Simulation summary

1. C16H11Cl3O5 (P-1): r²SCAN+rVV10 formation energy -0.34 eV per atom
2. PaGdRa2O6 (Fm-3m): DFT (r2SCAN) formation energy -3.53 eV per atom
3. Ag5Y (F-43m): DFT (r2SCAN) formation energy -0.15 eV per atom
4. UCrPb2O6 (C2/m): r²SCAN+U formation energy -2.33 eV per atom
5. TbPm2K3Te6 (C2/m): r²SCAN+rVV10 formation energy -1.67 eV per atom
6. ZnIrRhY2 (Imm2): DFT (r2SCAN) formation energy -0.83 eV per atom
7. La4IrAl (F-43m): DFT (r2SCAN) formation energy -0.51 eV per atom
8. Ru5VTa6 (Cmmm): DFT (r2SCAN) formation energy -0.39 eV per atom
9. Y4LaCa (C2/m): DFT (r2SCAN) formation energy 0.05 eV per atom
10. Ag3GeO4 (P-43n): DFT (r2SCAN) formation energy -0.76 eV per atom
11. RaZnCO3F2 (P6_3/m): DFT (r2SCAN) formation energy -2.55 eV per atom
12. Ho2SiAt2 (R-3m): r²SCAN+rVV10 formation energy -1.17 eV per atom
13. C9H9NO3 (P-1): r²SCAN+rVV10 formation energy -0.13 eV per atom
14. Cs2Pd3P4O14 (Cmc2_1): DFT (r2SCAN) formation energy -1.94 eV per atom
15. Er2NdNa3Te6 (C2/m): r²SCAN+rVV10 formation energy -1.56 eV per atom
16. Pt5RhNb6 (Immm): DFT (r2SCAN) formation energy -0.68 eV per atom
17. quadruple perovskite Fe4Cu3EuO12: r²SCAN+U formation energy -1.54 eV per atom
18. magnesium dichromate (MgCr2O7) (P2_1): DFT (r2SCAN) formation energy -1.99 eV per atom
19. Sc2TlKS4 (P-6m2): DFT (r2SCAN) formation energy -1.81 eV per atom
20. NaBa4Bi3O (I4/mcm): r²SCAN+rVV10 formation energy -1.47 eV per atom
21. Ga3RbI4 (Cmmm): r²SCAN+rVV10 formation energy -0.60 eV per atom
22. Mg2RhAu4 (I4/mmm): DFT (r2SCAN) formation energy -0.40 eV per atom
23. CrGaIn2O6 (R3): r²SCAN+U formation energy -2.06 eV per atom
24. AgCoTeO6 (Cc): r²SCAN+U formation energy -0.84 eV per atom